Simulation summary

- Zn2PbTe4 (I-42m): HSE06 hybrid DFT calculated bandgap 0.00 eV
- Mn2IrCo2PtAl2 (P-4m2): HSE06 hybrid DFT calculated bandgap 0.00 eV
- Zn6TiO8 (Fm-3m): HSE06 hybrid DFT calculated bandgap 3.19 eV
- Mg3S2Se (R3m): GGA-PBEsol calculated bandgap 2.70 eV
- TaAs (Fm-3m): GGA-PBEsol calculated bandgap 0.00 eV
- Cu2MnSiS3Se (Cm), on the lattice of Cu2CdSiS3Se: PBEsol+SOC calculated bandgap 0.61 eV
- Bi4Sb2Te9 (Cm): HSE06+D3(BJ) calculated bandgap 0.70 eV
- C18H10Cl2 (P-1), at 2 GPa: HSE06+D3(BJ) calculated bandgap 1.59 eV